Compound	Functional	Remark	Result
cubic SrN₂O₆(100)/cubic RbI(100) interface	r2SCAN+rVV10	-	work of separation 0.285 J/m²; shortest distance across 2.91 Å; interface dipole 1.08 eV
hexagonal YCu₅(10-10)/enargite-type Cu₃PSe₄(010) interface	r2SCAN+rVV10	this method failed a lab check: work of separation	work of separation 2.49 J/m²
half-Heusler NbFeSb(110)/orthorhombic Sb₂Se₃(100) interface	r2SCAN+rVV10	-	work of separation 1.59 J/m²; shortest distance across 2.35 Å; interface dipole -0.148 eV
Im-3m Li(111) on P-6m2 WN(0001)	r2SCAN+rVV10	-	work of separation 4.74 J/m²; shortest distance across 1.96 Å; contact potential -4.23 eV
cubic Na₂S(110)/β-Lu₂Si₂O₇(010) interface	r2SCAN+rVV10	-	work of separation 1.18 J/m²; shortest distance across 2.25 Å; interface dipole 0.182 eV
Pb(001)/HfSiO₄(100) interface	r2SCAN+rVV10	this method failed a lab check: a work of adhesion's change between two substrates	work of separation 0.410 J/m²; work of adhesion (at most twice the metal's surface energy) 0.414 J/m²; contact angle 96.4 degrees
fcc Al(100)/cubic CsPbCl₃(100) interface, fit 3	r2SCAN+rVV10	this method failed a lab check: work of separation	work of separation 0.396 J/m²
Fm-3m ThN(100) on Fm-3m Cu(111), fit 2	r2SCAN+rVV10	-	work of separation 2.42 J/m²; shortest distance across 2.86 Å; contact potential -2.49 eV
fcc Al(111)/orthorhombic In₄Se₃(010) interface	r2SCAN+rVV10	this method failed a lab check: work of separation	work of separation 0.386 J/m²
orthorhombic Ru₂Si(001)/tetragonal PbTiO₃(100) interface	r2SCAN+rVV10	this method failed a lab check: work of separation	work of separation 1.51 J/m²
Cmc21 SrBi2Ta2O9(100) on P-4m2 InGaP2(001) [zincblende (100)]	r2SCAN+rVV10	-	work of separation 1.27 J/m²; shortest distance across 1.93 Å; interface dipole 0.632 eV
P63/mmc Pt2B(10-10) on Pnma GeS(100)	r2SCAN+rVV10	this method failed a lab check: work of separation	work of separation 1.03 J/m²